Simulation summary

1. amorphous Al₂O₃ surface with an OH density of 7.2 nm⁻², bis(tert-butylimido)bis(dimethylamido)molybdenum adsorbed on a full inhibitor layer of bis(dimethylamino)dimethylsilane (bound by SiMe2(NMe2)2 + H* → SiC4H12N* + C2H7N; 1.8 per nm²), lateral cell area 1.11 nm², under 10 Pa of gas: transition-state theory on rev-vdW-DF2//r²SCAN+rVV10 (remark: not checked against measurements; crowded by its periodic images; one patch of a glass that a learned potential made; the slab has a lower form; with estimated vibrations) log10 of the equilibrium fractional coverage by the intact molecule, ignoring reactions (250 °C) -11.2